Computed values

Zn migration by the vacancy mechanism in Ti2AlN (P63/mmc) (on Al's site, paired with a vacancy of Al) was studied in RPBE on r2SCAN geometries (remark: not checked against measurements), where its solute-vacancy binding energy (positive if they attract) equals -0.03 eV. Within PBEsol on r2SCAN geometries, Cr diffusing by the vacancy mechanism in trigonal niobium nitride Nb$_2$N (P$\bar{3}$1m) (substitutional on the Nb site, paired with V_Nb) (remark: not checked against measurements) is found to have a solute-vacancy binding energy (positive if they attract) of 0.31 eV. Hf diffusing by the vacancy mechanism in cubic RuAl intermetallic (Pm$\bar{3}$m) (initial configuration Hf on Ru site plus V(Ru), ground-state pair has Hf shifted to the Al site) was studied in optB86b-vdW on r2SCAN geometries (remark: not checked against measurements; the host rearranges differently round the pair and the lone vacancy), where its solute-vacancy binding energy (positive if they attract) equals 0.45 eV. La diffusing by the vacancy mechanism in tetragonal titanium nitride Ti$_2$N (P4$_2$/mnm) (substitutional on the Ti site, paired with V_Ti) was studied in RPBE on r2SCAN geometries (remark: not checked against measurements; the host rearranges differently round the pair and the lone vacancy), where its solute-vacancy binding energy (positive if they attract) equals 1.54 eV. Ta migration by the vacancy mechanism in RhAl (Pm-3m) (on Rh's site, paired with a vacancy of Rh) was studied in PBEsol on r2SCAN geometries (remark: not checked against measurements), where its solute-vacancy binding energy (positive if they attract) equals 0.15 eV. Within optB86b-vdW on r2SCAN geometries, Li migration by the vacancy mechanism in Ta2AlC (P63/mmc) (on Al's site, paired with a vacancy of Al) (remark: not checked against measurements) is found to have a solute-vacancy binding energy (positive if they attract) of -0.14 eV. Within PBEsol on r2SCAN geometries, La diffusing by the vacancy mechanism in cubic PtAl$_2$ intermetallic (Fm$\bar{3}$m) (substitutional on the Al site, paired with V_Al) (remark: not checked against measurements; may not be converged with the cell's size; the host rearranges differently round the pair and the lone vacancy) is found to have a solute-vacancy binding energy (positive if they attract) of 1.63 eV. Co migration by the vacancy mechanism in TaN (P-62m) (on Ta's site, paired with a vacancy of Ta) was studied in PBEsol on r2SCAN geometries (remark: not checked against measurements; may not be converged with the cell's size), where its solute-vacancy binding energy (positive if they attract) equals -0.08 eV. Ta diffusing by the vacancy mechanism in tetragonal Ru$_2$Al$_3$ intermetallic (I4/mmm) (initial configuration Ta on Ru site plus V(Ru), ground-state pair has Ta shifted to the Al site) was studied in optB86b-vdW on r2SCAN geometries (remark: not checked against measurements; the host rearranges differently round the pair and the lone vacancy), where its solute-vacancy binding energy (positive if they attract) equals 0.24 eV. Ir diffusing by the vacancy mechanism in hexagonal vanadium aluminum carbide V$_2$AlC (P6$_3$/mmc) (substitutional on the Al site, paired with V_Al) was studied in RPBE on r2SCAN geometries (remark: not checked against measurements), where its solute-vacancy binding energy (positive if they attract) equals -0.01 eV. Within RPBE on r2SCAN geometries, Ti diffusing by the vacancy mechanism in tetragonal NbAl$_3$ intermetallic (I4/mmm) (substitutional on the Al site, paired with V_Al) (remark: not checked against measurements) is found to have a solute-vacancy binding energy (positive if they attract) of 0.19 eV. Within RPBE on r2SCAN geometries, Sb migration by the vacancy mechanism in IrAl (Pm-3m) (on Ir's site, paired with a vacancy of Ir) (remark: not checked against measurements; may not be converged with the cell's size) is found to have a solute-vacancy binding energy (positive if they attract) of 0.26 eV. K migration by the vacancy mechanism in WC (P-6m2) (on W's site, paired with a vacancy of W) was studied in optB86b-vdW on r2SCAN geometries (remark: not checked against measurements; may not be converged with the cell's size), where its solute-vacancy binding energy (positive if they attract) equals 2.79 eV. Nb diffusing by the vacancy mechanism in cubic molybdenum silicide Mo$_3$Si (Pm$\bar{3}$n) (substitutional on the Mo site, paired with V_Mo) was studied in RPBE on r2SCAN geometries (remark: not checked against measurements), where its solute-vacancy binding energy (positive if they attract) equals 0.11 eV. Li diffusing by the vacancy mechanism in cubic RuTi intermetallic (Pm$\bar{3}$m) (substitutional on the Ti site, paired with V_Ti) was studied in optB86b-vdW on r2SCAN geometries (remark: not checked against measurements; may not be converged with the cell's size), where its solute-vacancy binding energy (positive if they attract) equals -0.52 eV. Within PBEsol on r2SCAN geometries, Ni migration by the vacancy mechanism in VN (P-6m2) (on N's site, paired with a vacancy of N) (remark: not checked against measurements) is found to have a solute-vacancy binding energy (positive if they attract) of 0.75 eV. Os diffusing by the vacancy mechanism in orthorhombic titanium silicide TiSi$_2$ (Fddd) (Ti-site substitutional–vacancy pair, vacancy also on the Ti site, a shortest and c longest axis) was studied in PBEsol on r2SCAN geometries (remark: not checked against measurements), where its solute-vacancy binding energy (positive if they attract) equals 0.37 eV. Within PBEsol on r2SCAN geometries, Ca diffusing by the vacancy mechanism in trigonal tantalum nitride Ta$_2$N (P$\bar{3}$1m) (substitutional on the Ta site, paired with V_Ta) (remark: not checked against measurements) is found to have a solute-vacancy binding energy (positive if they attract) of 0.27 eV. Within PBEsol on r2SCAN geometries, Nb diffusing by the vacancy mechanism in cubic ScAl intermetallic (Pm$\bar{3}$m) (substitutional on the Al site, paired with V_Al) (remark: not checked against measurements) is found to have a solute-vacancy binding energy (positive if they attract) of -0.15 eV.